Calculated properties

Q: What does DFT (LDA) give for a sheet of CdSbI [P21/m] (1 layer)?
A: The calculated minimum direct band gap is 0.293 eV.

Task: estimate the DFT (PBEsol) result for a CsO2Cl(100) slab [Cmcm] (6.5 Å thick film).
Answer: ionization energy 4.55 eV

Task: estimate the DFT (PBEsol) result for a neutral Ti vacancy in TiPt2Al [P4/mmm] (under -1% of biaxial strain in the (001) plane, 48-atom cell, from the pure elements).
Answer: defect formation enthalpy ΔHf 2.08 eV

Task: estimate the DFT (r2SCAN) result for MnCr3Al4B4 [Cm] (remark: doubtful: it includes the strain energy of another functional's geometry).
Answer: formation energy per atom -0.25 eV atom⁻¹

Q: What does hybrid DFT (HSE06) give for Al substituting for Ga (next to 2 As and 2 Bi) in Ga4As3Bi [C2] (1 in 24) (remark: doubtful: it includes the strain energy of another functional's geometry)?
A: The energy of substitution is -0.13 eV.

Task: estimate the DFT (r2SCAN) result for a B3N2P(100) slab [I-4m2] (5.5 Å thick film).
Answer: surface energy per unit area 1.30 J m⁻²

Task: estimate the DFT (PBEsol) result for a N-for-O substitution (N_O) (5-fold site) in Na2BaMgP2O8 [P-3] (1/24 substitution).
Answer: total spin moment ms of the cell 1 μB and highest spin magnetic moment among all atomic sites 0.500 μB

Task: estimate the vdW-DF2 result for a CrMnAl2(110) slab [P4mm] (10.2 Å thick film) (remark: doubtful: it includes the strain energy of another functional's geometry).
Answer: surface energy per unit area 1.42 J m⁻²

Task: estimate the hybrid DFT (HSE06) result for a Sc-for-In substitution (Sc_In) in wolframite InTaO4 (1/4 substitution).
Answer: energy of substitution -5.32 eV

Q: What does DFT (PBEsol) give for a (110) thin film of Mg3PdZn (thickness ≈ 9 Å, indices referred to the ordered cell, In substituted for the outermost Mg)?
A: The work function is 4.12 eV.

Task: estimate the r2SCAN+rVV10 result for a Fe-for-Co substitution (Fe_Co) in Ti2Mn2IrCoGe2 [P-4m2] (1/4 substitution) (remark: doubtful: it includes the strain energy of another functional's geometry).
Answer: energy of substitution 0.39 eV

Task: estimate the DFT (r2SCAN) result for ordered HfPtZn0.75Cd0.25 [P-1].
Answer: average nearest-neighbor distance around Cd (CN = 12) 2.947 angstrom